Computed values

trigonal AgScTe<sub>2</sub> in P3m1, No. 156 by hybrid DFT (HSE06) → enthalpy of formation -0.97 eV per atom
tetragonal Rh<sub>4</sub>HfLa<sub>2</sub>Ge<sub>3</sub> in P-4m2, No. 115 by BEEF-vdW → enthalpy of formation -0.88 eV per atom
rhombohedral ZrSi<sub>7</sub>C<sub>3</sub>Ge<sub>5</sub> in R3m, No. 160 by DFT (r2SCAN) → enthalpy of formation 0.22 eV per atom
rhombohedral Fe<sub>7</sub>W<sub>6</sub> in R-3m, No. 166 by DFT (r2SCAN) (remark: doubtful) → enthalpy of formation 0.13 eV per atom
orthorhombic Pt<sub>2</sub>LaCaSi<sub>4</sub> in Amm2, No. 38 by N12 → enthalpy of formation -0.94 eV per atom
V2MnGa in Ama2 by DFT (PBEsol) → enthalpy of formation -0.29 eV per atom
orthorhombic Cu<sub>5</sub>Ni<sub>6</sub>Ir in Immm, No. 71 by TM (remark: doubtful: it includes the strain energy of another functional's geometry) → enthalpy of formation 0.05 eV per atom
tetragonal In<sub>2</sub>Au<sub>4</sub>Ca in I4/mmm, No. 139 by DFT (r2SCAN) → enthalpy of formation -0.47 eV per atom
rhombohedral Sr<sub>2</sub>AsI in R-3m, No. 166 by hybrid DFT (HSE06) → enthalpy of formation -1.65 eV per atom
monoclinic mercury(II) molybdate in P2/c, No. 13 by hybrid DFT (HSE06) → enthalpy of formation -1.40 eV per atom
tetragonal Pd<sub>5</sub>CoSi<sub>3</sub> in I-4m2, No. 119 by PET-OMat-S (machine-learned potential) → enthalpy of formation -0.57 eV per atom
trigonal HfMgF<sub>6</sub> in P-31c, No. 163 by SCAN (remark: doubtful: it includes the strain energy of another functional's geometry) → enthalpy of formation -4.03 eV per atom
trigonal ordered HfSb<sub>0.5</sub>As<sub>0.25</sub>P<sub>0.25</sub> in P-3m1, No. 164 by SevenNet-0 (machine-learned potential) → enthalpy of formation -0.89 eV per atom
triclinic ordered MgSe<sub>0.25</sub>S<sub>0.25</sub>Te<sub>0.5</sub> in P1, No. 1 by hybrid DFT (HSE06) → enthalpy of formation -1.22 eV per atom
MnCuSi in Cm by DFT (r2SCAN) → enthalpy of formation -0.13 eV per atom
trigonal Mo<sub>3</sub>TiSe<sub>2</sub>Te<sub>6</sub> in P3m1, No. 156 by PET-OMat-S (machine-learned potential) (remark: doubtful: it includes the strain energy of another functional's geometry) → enthalpy of formation -0.45 eV per atom